Simulation summary

formula & space group & system & functional & remark & result \\
\hline
Rh(C$_{2}$H$_{4}$) on Al/Rh-terminated RhAl(110) in the presence of preadsorbed AlCl (5.9 × 10¹⁴ cm⁻²) & - & supercell area of 1.01 nm² & rev-vdW-DF2 & an adsorbed state may be short-lived & shortest Rh–Al bond length between adsorbate and surface 2.49 Å; shortest Rh-Rh bond length at the adsorbate/surface interface 2.89 Å; longest intra-adsorbate Rh-C bond length 2.24 Å; intra-adsorbate C–H bond length 1.09 Å; intra-adsorbate C–C bond length 1.40 Å \\
amorphous In-Ga-Zn-O (In:Ga:Zn = 1:1:2) & - & Zn atom (bonded to 4 O; 3.53 Å from the defect) at an O vacancy holding one H (charge -1; as H on metal; the missing O was bonded to 1 In and 3 Zn; nearest metals Zn at 1.7 Å, In at 1.8 Å, Zn at 2.2 Å, Zn at 2.5 Å and Zn at 3.5 Å) & HSE06 on r2SCAN geometries & such values missed their lab check; a learned potential made the glass; it may ionize in a larger cell; metals trap two of the electrons, and in HSE06 such forms are almost never as stable as charge +1 & ⁶⁷Zn C_Q -15.8 MHz \\
gas-phase dissociative electron attachment e⁻ + Co(CO)2(NO)(SMe2) → Co(CO)(NO)(SMe2)⁻ + CO & - & - & r2SCAN-D4//ωB97X-D3(BJ) & not checked against measurements & thermochemical threshold at 0 K 0.98 eV \\
orthorhombic Si$_{2}$CN$_{4}$ & Aea2 & vanadium substitutional on carbon & r²SCAN & - & V local moment for q = 0 (PAW sphere) 0.99 μ_B; V local moment for q = -2 (PAW sphere) 0.89 μ_B \\
clean p(2×2)-reconstructed Si$_{0.5}$Ge$_{0.5}$(100) surface with asymmetric dimers & - & surface Si atom (bonded to 2 Si and Ge, and to C of the adsorbate; 0.7 Å below the adsorbate-free surface's top heavy atom) beside reacted Mo(CO)6 (split into C5MoO5 (on Ge and Si) and CO (on Si)), coverage = 0.82/nm2 & PBEsol ΔSCF on r2SCAN+rVV10 geometries & its lab check passed, but had no case like this; one random arrangement of the alloy; other products may be lower & Si 2p3/2 binding energy (referenced to the vacuum level of the adsorbate-free surface, calibrated to one measured line) 104.89 eV; XPS chemical shift of Si 2p3/2 from the substrate component 0.60 eV \\
α-SnO & - & fluorine-nitrogen pair (F$_{\mathrm{O}}$–N$_{\mathrm{O}}$), charge 0, C2 symmetry, local vibrational mode: the only one & RPBE at r2SCAN's lattice & its lab check passed, but had no case like this & ω$_{harm}$ (72-site cell, 1 k-point) 551 cm^-1 \\
rutile SnO$_{2}$ & P4$_{2}$/mnm & cobalt substitutional on tin, charge -1, spin 2, about D2h symmetry, nucleus: Sn with 6 O at 2.04 to 2.09 Å, 3.15 Å from the atom with the most spin, mean of 2 alike & HSE & - & atomic spin population (Voronoi partitioning) 0.000 electrons; s-orbital spin population in the atom's PAW sphere -0.003 electrons; f-orbital spin population in the atom's PAW sphere 0.001 electrons \\
gaseous PtBr3 & - & name: platinum tribromide & binary-encounter-Bethe (BEB) theory on G0W0 levels//ωB97X-D3(BJ) & not checked against measurements & total electron impact ionisation cross-section at 10 eV 0.0182 Å²; total electron impact ionisation cross-section at 12 eV 1.14 Å²; total electron impact ionisation cross-section at 15 eV 4.21 Å²; total electron impact ionisation cross-section at 20 eV 8.94 Å²; total electron impact ionisation cross-section at 30 eV 14.6 Å²; total electron impact ionisation cross-section at 50 eV 18.6 Å² \\
reaction of Ga(OH)F$_{2}$ with H$_{2}$O to form Ga(OH)$_{2}$F and HF in the gas phase & - & - & PW6B95-D3(BJ)//ωB97X-D3(BJ) & - & reaction enthalpy ΔH$_{r}$ (298 K) 20.5 kJ mol⁻¹ \\
cubic BN & F-43m & boron on the nitrogen site, charge -1, spin 1/2, about C3v symmetry, nucleus: B with 4 B at 1.60 to 1.73 Å, part of the defect and with the most spin & r2SCAN on HSE06 geometries & in a test radical the isotropic part was over 25% off the all-electron value & isotropic hyperfine parameter a for ¹¹B 19.8 MHz; b(¹¹B) (A∥ = a + 2b) 32.7 MHz \\
amorphous Ga-Zn oxide (Ga:Zn = 2:1) & - & O atom (bonded to 2 Ga and 1 Zn; 1.97 Å from the defect) at interstitial H (charge +1; as a hydroxyl; nearest metals Ga at 2.4 Å, Zn at 2.4 Å, Ga at 2.6 Å, Ga at 3.1 Å and Ga at 3.3 Å) & HSE06 on r2SCAN geometries & such values missed their lab check; a learned potential made the glass & ¹⁷O quadrupole coupling C_Q (eQV_zz/h) -4.90 MHz \\
O_i near the SiO$_{2}$/GaN(1-100) interface & - & 0.5 Å into the amorphous SiO2 from interface 1, bonded to 2 Si at charge 0, bonded to 2 Si at charge -2, Fermi level at the VBM of GaN, against O2 molecules & r²SCAN & one site in one model; the defect moves or rebonds away from this site; not checked against measurements & E$_{form}$(q = 0) -1.42 eV; E$_{form}$(q = -1) 1.08 eV \\
stibnite Sb$_{2}$S$_{3}$ & Pnma & germanium substitutional on sulfur, Wyckoff position 4c, coordinated by 3 Sb at an average distance of 2.75 Å & r2SCAN+rVV10 with HSE06 band edges & - & ZPL energy for hole capture by the -2 charge state 1.06 eV; reorganization energy for hole capture by the q = -2 defect 0.39 eV; mean phonon energy E$_{ph}$ for capture of a hole by the -2 charge state 18 meV; lower-bound estimate of the Huang–Rhys parameter S for hole trapping in charge state -2 20.9; classical activation barrier to radiationless hole capture at a centre of charge -2 0.29 eV; PL FWHM (300 K, hole capture, initial charge -2) 0.34 eV \\
hexagonal Ru & P6$_{3}$/mmc & decohesion at a (0001) layer of tantalum atoms substituting for ruthenium, Ta areal density 3.95 nm⁻², i.e. 1 per 4 in-plane primitive cells, uncharged cell, interlayer spacing 2.13 Å at the cut & RPBE on rescaled r2SCAN geometries & not checked against measurements & change in unrelaxed cleavage energy per Ta atom with respect to the pristine crystal 0.01 eV; rigid-block cohesive strength estimated at the separation of maximum traction in r2SCAN 34.4 GPa; relative change in maximum cleavage stress with respect to the pristine crystal, estimated at the separation where the r²SCAN traction peaks -1.5 % \\
Co_3/β-Si$_{3}$N$_{4}$(0001) (6.0 Si-H nm⁻², 6.0 NH nm⁻²) & - & lowest-energy configuration found, surface reaction allowed & r2SCAN+rVV10 & this method missed its lab check; it reacts with the surface, and a lower structure may well be missing & energy released per atom when isolated adatoms aggregate into the cluster (positive if exothermic) 1.16 eV; E$_{b}$/n relative to isolated gas-phase atoms (positive = bound) 2.94 eV \\
a-Al$_{2}$O$_{3}$/a-InGaZn$_{4}$O$_{7}$ stack & - & O atom (bonded to 1 H at 0.99 Å, 1 Zn at 1.97 Å and 1 In at 2.16 Å; bonded to the added H; 6.3 Å into the amorphous InGaZn4O7 from the interface) at N on O's site with added H (charge +3; spin moment 1 μB; 5.8 Å into the amorphous InGaZn4O7 from the interface) in a stack & PBEsol ΔSCF on HSE06 geometries & atoms' shifts narrowly missed their lab check; one small model of the interface; includes a wider rearrangement of the stack; atoms move off their sites & ΔE$_{B}$^initial(O 1s) vs. the same atom without the defect 1.21 eV; final-state contribution to the O 1s core-level shift relative to the same atom without the defect 0.69 eV \\
gas-phase exchange Cu(iPr-amd) + Al(C$_{2}$H$_{5}$)$_{3}$ = Cu(C$_{2}$H$_{5}$) + Al(iPr-amd)(C$_{2}$H$_{5}$)$_{2}$ & - & iPr-amd: N,N'-diisopropylacetamidinate & ωB97M-V//ωB97X-D3(BJ) & not checked against measurements & reaction enthalpy ΔH$_{r}$ (298 K) -131.0 kJ mol⁻¹; reaction Gibbs free energy (T = 100 °C, p = 1 bar) -124.5 kJ mol⁻¹; reaction Gibbs free energy (T = 200 °C, p = 1 bar) -123.0 kJ mol⁻¹; reaction Gibbs free energy (T = 300 °C, p = 1 bar) -121.5 kJ mol⁻¹; reaction Gibbs free energy (T = 400 °C, p = 1 bar) -120.1 kJ mol⁻¹ \\
wurtzite AlN & P6$_{3}$mc & carbon-titanium pair (C$_{\mathrm{N}}$–Ti$_{\mathrm{Al}}$), charge -1, Cs symmetry, atom: the defect's C, with 3 Al and 1 Ti as neighbours & RPBE at r2SCAN's lattice & - & Einstein frequency along the stiffest axis (all other atoms fixed) 760 cm^-1 \\
near-interfacial In vacancy in the Al$_{2}$O$_{3}$/In$_{0.5}$Ga$_{0.5}$As(001) heterostructure (As-terminated substrate) & - & distance 2.3 Å into In$_{0.5}$Ga$_{0.5}$As from interface 2, As-terminated (001) lower face of In$_{0.5}$Ga$_{0.5}$As meeting Al$_{2}$O$_{3}$, site coordinated by 4 As & HSE & one site in one model; one charge is only metastable; the defect moves or rebonds away from this site; this method missed its lab check & trap energy E$_{T}$ − E$_{v}$ in In$_{0.5}$Ga$_{0.5}$As band-edge reference, vertical transition 0 → +1 0.37 eV; E$_{rel}$ (q: 0 → +1, after the vertical transition) 0.49 eV; mass-weighted displacement ΔQ between charge states +1 and 0 6.9 amu^½ Å \\
H interstitial in 4:1:1 (In:Sn:Zn) amorphous In-Sn-Zn oxide & - & N = 150 atoms, sample 1 & DD-PBE0 & a learned potential made the glass; not checked against measurements & conduction band minimum minus the (+1/-1) transition level from the lowest formation energy over sites in each charge state (only the hydride included for -1) -0.90 eV; +1/-1 transition level depth below the conduction band edge, from the global-minimum site of each charge state -0.55 eV \\
amorphous In-Ga-Zn-O (In:Ga:Zn = 2:1:3) & - & O atom (of a hydroxyl; neighbours Zn at 2.05 Å (which has 4 O), In at 2.20 Å (6 O), In at 2.50 Å (6 O); H at 0.970 Å; 0.97 Å from the defect) at interstitial H (charge +1; as a hydroxyl; nearest metals Zn at 2.4 Å, In at 2.5 Å, Zn at 2.7 Å, In at 2.7 Å and Ga at 3.0 Å) & HSE06 ΔSCF on r2SCAN geometries & a learned potential made the glass; includes a lasting rearrangement of the glass; without the cell's charged background, about 0.2 eV higher per unit of positive charge & O 1s core-level binding energy shift relative to the O average in the defect-free film 1.49 eV \\
adsorbate-free Pt(111) surface & - & ordered monolayer of the alkyne C6H10 (R-C≡CH → RCC* + ½ H2, R = butyl), surface density 4.28 molecules per nm², 2 in each cell & optB88-vdW on rev-vdW-DF2 geometries & this kind of calculation missed its lab check; such changes were mostly too negative; noisy by about 0.05 eV; includes a rearrangement of the surface & work function shift relative to the uncoated surface -2.16 eV \\
beta-Ga2O3 & C2/m & P on O's site, on the O site with 4 Ga neighbours at a mean 2.01 Å, net spin 0 μB at charge +5 and 1 μB at charge +4 & HISS + one-dimensional multiphonon theory with HSE06 coupling & it has rearranged away from the named sites; the same atoms are lower as another defect; one charge is never the lowest (negative U); an unsure charge correction; from an extrapolated curve; near or past the s-wave limit, so it only shows fast capture; such values missed their lab check badly, and real capture can be far faster & direct non-radiative multiphonon capture cross-section for electrons at room temperature, defect initially in charge state +5 4e-13 cm² \\
α-In$_{2}$Se$_{3}$-type Al$_{2}$Se$_{2}$Te monolayer ordered Se-Al-Se-Al-Te upward & - & reversed form, fourfold metal above, in the cell of the polar form with fourfold metal below & DFT-LDA & not checked against measurements; the gap closes away from the polar form, so it's sensitive to the k-mesh & energy relative to the polar form 82.10 meV per 5-atom cell \\